CdSiAs2 (P-4m2, tetragonal) was studied in DFT (PBEsol), where its computed VBM–CBM gap equals 0.00 eV. As measured, CdSiAs2 (chalcopyrite, I-42d) has a band gap of 1.6 eV (298 K). Within DFT-LDA, TiSSe (P63mc, hexagonal) is found to have an electronic DOS in a window of about ±0.2 eV centered on the Fermi energy of 0.315 states/eV per atom.